Q: What does G0W0 from r2SCAN give for rock-salt LuSe (space group Fm-3m)?
A: The inelastic lifetime τ of 2 eV electrons in the G0W0 approximation is 6.2 fs, the electron inelastic mean free path λ at 2 eV in the G0W0 approximation is 4.9 nm, the electron inelastic mean free path λ at 5 eV in the G0W0 approximation is 0.9 nm, the G0W0 quasiparticle lifetime of holes 2 eV below the Fermi level is 3.2 fs and the G0W0 hole inelastic mean free path at 2 eV is 2.1 nm.

Q: What does G0W0 from r2SCAN give for hexagonal AlB2 (space group P6/mmm)?
A: The inelastic lifetime τ of 2 eV electrons in the G0W0 approximation is 18.2 fs, the electron inelastic mean free path λ at 2 eV in the G0W0 approximation is 24.6 nm, the electron inelastic mean free path λ at 5 eV in the G0W0 approximation is 4.7 nm, the G0W0 quasiparticle lifetime of holes 2 eV below the Fermi level is 25.7 fs and the G0W0 hole inelastic mean free path at 2 eV is 30.1 nm.

Q: What does G0W0 from r2SCAN give for orthorhombic SrTaS3 (space group Pnma) (start: r²SCAN)?
A: The inelastic lifetime τ of 2 eV electrons in the G0W0 approximation is 1.4 fs, the electron inelastic mean free path λ at 2 eV in the G0W0 approximation is 0.2 nm, the G0W0 quasiparticle lifetime of holes 2 eV below the Fermi level is 8.9 fs, the G0W0 hole inelastic mean free path at 2 eV is 2.2 nm and the electron inelastic mean free path λ at 5 eV in the G0W0 approximation is 0.6 nm.

Q: What does G0W0 from r2SCAN give for rhombohedral Lu2AsTe (space group R-3m)?
A: The inelastic lifetime τ of 2 eV electrons in the G0W0 approximation is 6.8 fs, the electron inelastic mean free path λ at 2 eV in the G0W0 approximation is 3.1 nm, the electron inelastic mean free path λ at 5 eV in the G0W0 approximation is 0.8 nm, the G0W0 quasiparticle lifetime of holes 2 eV below the Fermi level is 20.5 fs and the G0W0 hole inelastic mean free path at 2 eV is 10.6 nm.

Q: What does G0W0 from r2SCAN give for tetragonal Ta2CN (space group P4/mmm)?
A: The inelastic lifetime τ of 2 eV electrons in the G0W0 approximation is 8.6 fs, the electron inelastic mean free path λ at 2 eV in the G0W0 approximation is 5.6 nm, the electron inelastic mean free path λ at 5 eV in the G0W0 approximation is 1.8 nm, the G0W0 quasiparticle lifetime of holes 2 eV below the Fermi level is 8.6 fs and the G0W0 hole inelastic mean free path at 2 eV is 7.5 nm.

Q: What does G0W0 from r2SCAN give for tetragonal Cu2Ag2Sn (space group P4/m)?
A: The inelastic lifetime τ of 2 eV electrons in the G0W0 approximation is 14.6 fs, the electron inelastic mean free path λ at 2 eV in the G0W0 approximation is 14.6 nm, the electron inelastic mean free path λ at 5 eV in the G0W0 approximation is 3.3 nm, the G0W0 quasiparticle lifetime of holes 2 eV below the Fermi level is 22.6 fs and the G0W0 hole inelastic mean free path at 2 eV is 7.8 nm.

Task: estimate the G0W0 from r2SCAN result for orthorhombic Pb5Bi3 (space group Cmmm) (start: r²SCAN).
Answer: inelastic lifetime τ of 2 eV electrons in the G0W0 approximation 8.4 fs, electron inelastic mean free path λ at 2 eV in the G0W0 approximation 7.9 nm, G0W0 quasiparticle lifetime of holes 2 eV below the Fermi level 10.5 fs, G0W0 hole inelastic mean free path at 2 eV 10.1 nm and electron inelastic mean free path λ at 5 eV in the G0W0 approximation 1.4 nm

Task: estimate the G0W0 from r2SCAN result for cubic Ba3SrCa4 (space group Im-3m) (start: r²SCAN).
Answer: inelastic lifetime τ of 2 eV electrons in the G0W0 approximation 2.3 fs, electron inelastic mean free path λ at 2 eV in the G0W0 approximation 0.7 nm, G0W0 quasiparticle lifetime of holes 2 eV below the Fermi level 1.2 fs, G0W0 hole inelastic mean free path at 2 eV 0.6 nm and electron inelastic mean free path λ at 5 eV in the G0W0 approximation 0.2 nm

Q: What does G0W0 from r2SCAN give for cubic AgCd3 (space group Fm-3m)?
A: The inelastic lifetime τ of 2 eV electrons in the G0W0 approximation is 17.8 fs, the electron inelastic mean free path λ at 2 eV in the G0W0 approximation is 28.7 nm, the electron inelastic mean free path λ at 5 eV in the G0W0 approximation is 5.7 nm, the G0W0 quasiparticle lifetime of holes 2 eV below the Fermi level is 15.6 fs and the G0W0 hole inelastic mean free path at 2 eV is 21.8 nm.

Task: estimate the G0W0 from r2SCAN result for rhombohedral Sn2SbSe (space group R-3m).
Answer: inelastic lifetime τ of 2 eV electrons in the G0W0 approximation 13.4 fs, electron inelastic mean free path λ at 2 eV in the G0W0 approximation 13.6 nm, electron inelastic mean free path λ at 5 eV in the G0W0 approximation 2.4 nm, G0W0 quasiparticle lifetime of holes 2 eV below the Fermi level 5.8 fs and G0W0 hole inelastic mean free path at 2 eV 4.5 nm

Q: What does G0W0 from r2SCAN give for rhombohedral AgTe4 (space group R-3m)?
A: The inelastic lifetime τ of 2 eV electrons in the G0W0 approximation is 5.7 fs, the electron inelastic mean free path λ at 2 eV in the G0W0 approximation is 3.4 nm, the electron inelastic mean free path λ at 5 eV in the G0W0 approximation is 2.0 nm, the G0W0 quasiparticle lifetime of holes 2 eV below the Fermi level is 5.7 fs and the G0W0 hole inelastic mean free path at 2 eV is 5.1 nm.

Q: What does G0W0 from r2SCAN give for cubic LiHf3N4 (space group Pm-3m)?
A: The inelastic lifetime τ of 2 eV electrons in the G0W0 approximation is 7.4 fs, the electron inelastic mean free path λ at 2 eV in the G0W0 approximation is 7.8 nm, the electron inelastic mean free path λ at 5 eV in the G0W0 approximation is 1.4 nm, the G0W0 quasiparticle lifetime of holes 2 eV below the Fermi level is 15.9 fs and the G0W0 hole inelastic mean free path at 2 eV is 5.6 nm.

Q: What does G0W0 from r2SCAN give for Cu5Te4 (space group Pmm2) (start: r²SCAN)?
A: The inelastic lifetime τ of 2 eV electrons in the G0W0 approximation is 17.1 fs, the electron inelastic mean free path λ at 2 eV in the G0W0 approximation is 7.3 nm, the G0W0 quasiparticle lifetime of holes 2 eV below the Fermi level is 4.3 fs, the G0W0 hole inelastic mean free path at 2 eV is 0.6 nm and the electron inelastic mean free path λ at 5 eV in the G0W0 approximation is 1.2 nm.

Q: What does G0W0 from r2SCAN give for cubic VCoSb (space group F-43m)?
A: The inelastic lifetime τ of 2 eV electrons in the G0W0 approximation is 1.9 fs, the electron inelastic mean free path λ at 2 eV in the G0W0 approximation is 0.7 nm, the electron inelastic mean free path λ at 5 eV in the G0W0 approximation is 1.2 nm, the G0W0 quasiparticle lifetime of holes 2 eV below the Fermi level is 4.4 fs and the G0W0 hole inelastic mean free path at 2 eV is 0.8 nm.

Task: estimate the G0W0 from r2SCAN result for tetragonal Pb5Te4I (space group I4/m) (start: r²SCAN).
Answer: inelastic lifetime τ of 2 eV electrons in the G0W0 approximation 4.4 fs, electron inelastic mean free path λ at 2 eV in the G0W0 approximation 3.5 nm, G0W0 quasiparticle lifetime of holes 2 eV below the Fermi level 20.8 fs, G0W0 hole inelastic mean free path at 2 eV 7.6 nm and electron inelastic mean free path λ at 5 eV in the G0W0 approximation 1.7 nm

Task: estimate the G0W0 from r2SCAN result for rhombohedral Sn6Bi3Sb (space group R3m) (start: r²SCAN).
Answer: inelastic lifetime τ of 2 eV electrons in the G0W0 approximation 8.6 fs, electron inelastic mean free path λ at 2 eV in the G0W0 approximation 11.3 nm, G0W0 quasiparticle lifetime of holes 2 eV below the Fermi level 7.0 fs, G0W0 hole inelastic mean free path at 2 eV 6.4 nm and electron inelastic mean free path λ at 5 eV in the G0W0 approximation 2.9 nm

Q: What does G0W0 from r2SCAN give for tetragonal Sc2AsS (space group I4_1/amd) (start: r²SCAN)?
A: The inelastic lifetime τ of 2 eV electrons in the G0W0 approximation is 2.9 fs, the electron inelastic mean free path λ at 2 eV in the G0W0 approximation is 0.6 nm, the G0W0 quasiparticle lifetime of holes 2 eV below the Fermi level is 13.5 fs, the G0W0 hole inelastic mean free path at 2 eV is 6.1 nm and the electron inelastic mean free path λ at 5 eV in the G0W0 approximation is 0.6 nm.

Q: What does G0W0 from r2SCAN give for hexagonal InTiS2 (space group P6_3/mmc) (start: r²SCAN)?
A: The inelastic lifetime τ of 2 eV electrons in the G0W0 approximation is 2.2 fs, the electron inelastic mean free path λ at 2 eV in the G0W0 approximation is 0.7 nm, the G0W0 quasiparticle lifetime of holes 2 eV below the Fermi level is 10.7 fs, the G0W0 hole inelastic mean free path at 2 eV is 5.5 nm and the electron inelastic mean free path λ at 5 eV in the G0W0 approximation is 0.9 nm.

Q: What does G0W0 from r2SCAN give for hexagonal NaY2S3 (space group P6_3/mmc) (start: r²SCAN)?
A: The inelastic lifetime τ of 2 eV electrons in the G0W0 approximation is 3.2 fs, the electron inelastic mean free path λ at 2 eV in the G0W0 approximation is 1.4 nm and the electron inelastic mean free path λ at 5 eV in the G0W0 approximation is 0.5 nm.

Q: What does G0W0 from r2SCAN give for Lu3SbTe2 (space group P-3m1) (start: r²SCAN)?
A: The inelastic lifetime τ of 2 eV electrons in the G0W0 approximation is 4.8 fs, the electron inelastic mean free path λ at 2 eV in the G0W0 approximation is 1.7 nm, the G0W0 quasiparticle lifetime of holes 2 eV below the Fermi level is 14.8 fs, the G0W0 hole inelastic mean free path at 2 eV is 4.8 nm and the electron inelastic mean free path λ at 5 eV in the G0W0 approximation is 0.5 nm.

Task: estimate the G0W0 from r2SCAN result for cubic YMg2 (space group Fd-3m).
Answer: inelastic lifetime τ of 2 eV electrons in the G0W0 approximation 3.4 fs, electron inelastic mean free path λ at 2 eV in the G0W0 approximation 1.3 nm, electron inelastic mean free path λ at 5 eV in the G0W0 approximation 0.4 nm, G0W0 quasiparticle lifetime of holes 2 eV below the Fermi level 2.1 fs and G0W0 hole inelastic mean free path at 2 eV 1.2 nm

Task: estimate the G0W0 from r2SCAN result for L12 AgAu3.
Answer: inelastic lifetime τ of 2 eV electrons in the G0W0 approximation 16.4 fs, electron inelastic mean free path λ at 2 eV in the G0W0 approximation 25.2 nm, electron inelastic mean free path λ at 5 eV in the G0W0 approximation 4.6 nm, G0W0 quasiparticle lifetime of holes 2 eV below the Fermi level 29.3 fs and G0W0 hole inelastic mean free path at 2 eV 12.3 nm

Task: estimate the G0W0 from r2SCAN result for Ta4WRu (space group Cmmm) (start: r²SCAN).
Answer: inelastic lifetime τ of 2 eV electrons in the G0W0 approximation 13.2 fs, electron inelastic mean free path λ at 2 eV in the G0W0 approximation 5.6 nm, G0W0 quasiparticle lifetime of holes 2 eV below the Fermi level 7.9 fs, G0W0 hole inelastic mean free path at 2 eV 2.4 nm and electron inelastic mean free path λ at 5 eV in the G0W0 approximation 0.9 nm

Task: estimate the G0W0 from r2SCAN result for AgZn3 (space group Pm-3m).
Answer: inelastic lifetime τ of 2 eV electrons in the G0W0 approximation 12.8 fs, electron inelastic mean free path λ at 2 eV in the G0W0 approximation 20.5 nm, electron inelastic mean free path λ at 5 eV in the G0W0 approximation 4.8 nm, G0W0 quasiparticle lifetime of holes 2 eV below the Fermi level 13.3 fs and G0W0 hole inelastic mean free path at 2 eV 16.9 nm

Task: estimate the G0W0 from r2SCAN result for CrSi2-type TaGe2.
Answer: inelastic lifetime τ of 2 eV electrons in the G0W0 approximation 13.6 fs, electron inelastic mean free path λ at 2 eV in the G0W0 approximation 4.9 nm, electron inelastic mean free path λ at 5 eV in the G0W0 approximation 1.3 nm, G0W0 quasiparticle lifetime of holes 2 eV below the Fermi level 14.6 fs and G0W0 hole inelastic mean free path at 2 eV 4.4 nm

Task: estimate the G0W0 from r2SCAN result for orthorhombic Fe2Co (space group Cmcm) (start: r²SCAN).
Answer: inelastic lifetime τ of 2 eV electrons in the G0W0 approximation 7.1 fs, electron inelastic mean free path λ at 2 eV in the G0W0 approximation 1.9 nm, G0W0 quasiparticle lifetime of holes 2 eV below the Fermi level 11.6 fs, G0W0 hole inelastic mean free path at 2 eV 1.9 nm, electron inelastic mean free path λ at 5 eV in the G0W0 approximation 1.1 nm and single-shot GW IMFP of majority-spin electrons divided by that of minority-spin electrons at 2 eV 18.8

Q: What does G0W0 from r2SCAN give for CsCl-type PdIn?
A: The inelastic lifetime τ of 2 eV electrons in the G0W0 approximation is 16.4 fs, the electron inelastic mean free path λ at 2 eV in the G0W0 approximation is 15.3 nm, the electron inelastic mean free path λ at 5 eV in the G0W0 approximation is 4.5 nm, the G0W0 quasiparticle lifetime of holes 2 eV below the Fermi level is 12.3 fs and the G0W0 hole inelastic mean free path at 2 eV is 6.7 nm.

Task: estimate the G0W0 from r2SCAN result for cubic MgAuZn2 (space group F-43m).
Answer: inelastic lifetime τ of 2 eV electrons in the G0W0 approximation 14.9 fs, electron inelastic mean free path λ at 2 eV in the G0W0 approximation 18.9 nm, electron inelastic mean free path λ at 5 eV in the G0W0 approximation 3.8 nm, G0W0 quasiparticle lifetime of holes 2 eV below the Fermi level 12.5 fs and G0W0 hole inelastic mean free path at 2 eV 14.8 nm

Q: What does G0W0 from r2SCAN give for orthorhombic Ge4S5 (space group Immm) (start: r²SCAN)?
A: The inelastic lifetime τ of 2 eV electrons in the G0W0 approximation is 16.0 fs, the electron inelastic mean free path λ at 2 eV in the G0W0 approximation is 9.0 nm, the G0W0 quasiparticle lifetime of holes 2 eV below the Fermi level is 6.4 fs, the G0W0 hole inelastic mean free path at 2 eV is 2.8 nm and the electron inelastic mean free path λ at 5 eV in the G0W0 approximation is 1.8 nm.

Task: estimate the G0W0 from r2SCAN result for rhombohedral MoZn3Ga3 (space group R-3m) (start: r²SCAN).
Answer: inelastic lifetime τ of 2 eV electrons in the G0W0 approximation 5.4 fs, electron inelastic mean free path λ at 2 eV in the G0W0 approximation 3.3 nm, G0W0 quasiparticle lifetime of holes 2 eV below the Fermi level 11.6 fs, G0W0 hole inelastic mean free path at 2 eV 4.5 nm and electron inelastic mean free path λ at 5 eV in the G0W0 approximation 1.8 nm

Task: estimate the G0W0 from r2SCAN result for tetragonal Ag2HgZn2 (space group I4mm).
Answer: inelastic lifetime τ of 2 eV electrons in the G0W0 approximation 19.9 fs, electron inelastic mean free path λ at 2 eV in the G0W0 approximation 22.1 nm, electron inelastic mean free path λ at 5 eV in the G0W0 approximation 4.7 nm, G0W0 quasiparticle lifetime of holes 2 eV below the Fermi level 15.1 fs and G0W0 hole inelastic mean free path at 2 eV 15.7 nm

Q: What does G0W0 from r2SCAN give for rhombohedral MoCu3Ga3 (space group R-3m) (start: r²SCAN)?
A: The inelastic lifetime τ of 2 eV electrons in the G0W0 approximation is 9.6 fs, the electron inelastic mean free path λ at 2 eV in the G0W0 approximation is 5.2 nm, the G0W0 quasiparticle lifetime of holes 2 eV below the Fermi level is 6.0 fs, the G0W0 hole inelastic mean free path at 2 eV is 0.7 nm and the electron inelastic mean free path λ at 5 eV in the G0W0 approximation is 2.1 nm.